r²SCAN on r²SCAN+rVV10 geometries run on distorted cubic TaN(100) without adsorbates, surface Ta atom (bonded to 5 N and H, and to C of the adsorbate; 0.6 Å below the adsorbate-free surface's top heavy atom; one of 2 alike) beside intact adsorbed AlEt3, adsorbate coverage of 0.65 per nm² (remark: the thin slab distorts; the surface is metastable, as it has a lower form) finished: net Bader charge of the tantalum atom in the ground state = 1.72 e, Bader charge of Ta with the core hole (hole charge included) = 1.21 e
r²SCAN on r²SCAN+rVV10 geometries run on adsorbate-free Ta (110) facet, surface Ta atom (bonded to 10 Ta, and to 2 Cl of the adsorbate; 0.1 Å above the adsorbate-free surface's top heavy atom; one of 2 alike) beside reacted TaCl5 (split into Cl3Ta (on Ta) and 2 × Cl (on Ta)), adsorbate coverage of 0.81 per nm² (remark: other products may be lower) finished: net Bader charge of the tantalum atom in the ground state = 0.12 e, Bader charge of Ta with the core hole (hole charge included) = -0.54 e, max–min spread in initial-state Ta 4f7/2 chemical shifts among like atoms = 0.14 eV